DFT results

Compound & Case & Theory & Remark & Result \\
\hline
V_Ga + 3H complex near the amorphous Al2O3/amorphous InGaZnO4 interface & 2.2 Å into the a-InGaZnO4 from interface 1 & HSE06 & one site in one model; the passivant doesn't stay bonded at the defect; the defect moves or rebonds away from this site; includes a wider rearrangement of the stack; its depth differs with its charge; this method missed its lab check & (+2/0) charge transition level above the a-InGaZnO4 VBM 1.48 eV \\
an O vacancy with 2 N in place of 2 O beside it near the interface of amorphous SiO2 on amorphous InGaZnO4 & 0.8 Å into the amorphous InGaZnO4 from interface 1 & HSE06 & one site in one model; one charge is only metastable; involves a charge at which two N have bonded as N2 or its anion; includes a wider rearrangement of the stack; an unsure charge correction; this method missed its lab check & (+5/+4) charge transition level above the a-InGaZnO4 VBM 2.85 eV \\